Simulation summary

The reaction Ge2H6(g) + Cl* → GeH3* + GeH3Cl(g) (exchange with a surface group; the two bonds swap partners) at a surface Si atom on Cl/Si(001)-(2×1) (A = 2.36 nm² per surface cell) was studied in rev-vdW-DF2//r2SCAN+rVV10 (remark: not checked against measurements), where its energy of adsorption before reaction, with negative values for bound states equals -0.21 eV and its energy change from the separated reactants to the separated products, at the energetically preferred site found equals 0.09 eV.

The reaction O-GaEt2* + NH3 → O-GaEt(NH2)* + C2H6 (co-reactant's ligand exchange; following O-H* + GaEt3 → O-GaEt2* + C2H6; the grafted Ga is bonded to one O and one OH of the surface) on α-cristobalite SiO2(101) with 4.9 single silanols per nm² (1.63 nm² cell) was studied in ωB97M-V//r2SCAN+rVV10 with a CCSD(T) cluster correction (remark: not checked against measurements), where its energy of adsorption before reaction, with negative values for bound states equals -0.99 eV, its ΔE_rxn from the separated reactants to the separated products equals -0.32 eV, its product-complex energy relative to the separated reactants (products adsorbed, not yet desorbed) equals -0.64 eV and its desorption energy of the volatile product equals 0.32 eV.

The etch step (*Si)SiCl3 + Cl(g) → *Si• + SiCl4(g) (Cl• breaking the last Si-Si back bond; once the site has reacted with 2 Cl2) on Si0.5Ge0.5(100) (2×1) reconstruction with one Cl on each atom of the dimers (surface area of 1.22 nm² per cell) was studied in r2SCAN+rVV10 (remark: not checked against measurements; includes the strain of a crowded layer; one random arrangement of the alloy; without the halogen atom's spin-orbit coupling), where its energy of adsorption before the reaction step (negative if bound) equals -0.39 eV.

Within HSE06-D3(BJ)//r2SCAN+rVV10, the reaction SiHCl3(g) → SiCl3* + H* (dissociative adsorption) at two neighbouring top atoms (bare C and bare C) on otherwise hydrogen-covered 4H-SiC(000-1) (A = 0.98 nm² per surface cell) (remark: not checked against measurements) is found to have an energy of adsorption before reaction, with negative values for bound states of -0.60 eV and a reaction energy relative to the separated reactants of -4.86 eV.